Computed values

Compound  Case  Method  Remark  Isotropic hyperfine parameter a for ²⁷Al [MHz]  Axial part b of the aluminum-27 hyperfine interaction (A∥ = A_iso + 2b) [MHz]
sapphire (Al2O3)  complex of a C atom occupying an Al lattice site and an O-site vacancy, charge 0, spin 1/2, about C1 symmetry, nucleus: Al with 6 O at 1.81 to 2.03 Å, 2.4 Å from the atom with the most spin  PBEsol on HSE06 geometries  this charge is never the stable one; the isotropic part lacks core polarization  23.8  1.24